DFT results

crystal  symmetry  case  theory  result
RhIrLa2Mg4  Amm2  -  DFT-PBEsol  DOS near E_F (about ±0.4 eV) 0.640 states/eV per atom
AlZn4Cu4  I4/mmm  Hg_Zn defect, on 1 of 12 sublattice sites  DFT-PBEsol  substitution energy 0.74 eV
AgPd2Ti2  -  (100) thin film, ≈15-Å-thick layer with the outermost Pd substituted by Au, indices in the ordered crystal's lattice basis  HISS  DOS near E_F (about ±0.2 eV) 0.394 states/eV per atom; spin polarization ratio near the Fermi energy -3.78 %; maximum site-projected spin moment 1.568 Bohr magnetons
Al5P3As2  Cm  -  DFT-PBEsol  theoretical bandgap energy 1.33 eV